First-principles data

According to HSE06, the (20-1) surface of Rb2Mn3O4 [C2/c] (ending in O over MnO, from the bulk band edges) has an electron affinity of 1.12 eV. At the HSE06 level, the (210) face of Sr$_3$LaP$_3$ [P2$_1$3, #198] (top layer SrLa, then P, from the bulk band edges) shows an electron affinity of 1.51 eV. According to r2SCAN, the (001) surface of Ba5Nb2O9(O2) [C2/c] (ending in half a plane of O over Ba, from the bulk band edges) has an electron affinity of -0.09 eV. According to HSE06, the (10-11) face of Na$_2$Se$_2$ (sodium diselenide) [P6$_3$/mmc, #194] (top layer half a plane of Na, then Na and Se, from the bulk band edges) has an electron affinity of 2.33 eV. At the r2SCAN level, the (210) face of In$_3$AlP$_4$ [P-43m, #215] (top layer P, then 2 In, from the bulk band edges) shows an electron affinity of 3.33 eV. At the r²SCAN+U level, the (01-12) face of Zn$_2$FeAl$_3$O$_8$ [R-3m, #166] (top layer half a plane of Al$_2$O$_4$, then Zn, from the bulk band edges) shows an electron affinity of 3.99 eV. According to r²SCAN+rVV10, the (100) face of HgCd$_3$Te$_4$ [P-43m, #215] (top layer Cd (out of HgCd), then 2 Te, from the bulk band edges) has an electron affinity of 4.51 eV. At the r2SCAN level, the (100) face of CuAuF$_4$ [P-1, #2] (top layer half a plane of Cu, then F, from the bulk band edges) shows an electron affinity of 5.88 eV. At the HSE06 level, the (001) face of CaNb(PO$_4$)$_2$ [C2/m, #12] (top layer half a plane of Ca, then O, from the bulk band edges) shows an electron affinity of 1.43 eV. According to HSE06, the (10-1) surface of AlPO4·2H2O [P21/c] (ending in H (out of OH) over O (out of AlPO3H), H, O (out of OH), H (out of OH), O, AlPO2H (out of AlPO3H), OH, O (out of OH) and AlPO3H, from the bulk band edges) has an electron affinity of 0.78 eV. According to HSE06, the (110) face of pinchite (Hg$_5$O$_4$Cl$_2$) (top layer Cl, then half a plane of Hg, 2 O, Hg and Hg$_3$O$_2$, from the bulk band edges) has an electron affinity of 6.52 eV. According to r²SCAN+rVV10, the (11-1) surface of Ag2InGaTe2Se2 [C2] (ending in Ag over Se, from the bulk band edges) has an electron affinity of 4.78 eV. According to r2SCAN, the (100) surface of beta-TaON [P21/c] (ending in O over Ta, from the bulk band edges) has an electron affinity of 4.96 eV. According to r2SCAN, the (001) surface of Bi2Si2O7 [C2/m] (ending in half a plane of Bi over 3 O, from the bulk band edges) has an electron affinity of 1.25 eV. According to r2SCAN, the (110) face of luzonite-type InGa$_3$N$_4$ (top layer N, then 2 Ga, from the bulk band edges) has an electron affinity of 4.73 eV. According to HSE06, the (10-11) surface of 2H-CuScO2 [P63/mmc] (ending in half a plane of Sc over O, from the bulk band edges) has an electron affinity of 0.29 eV.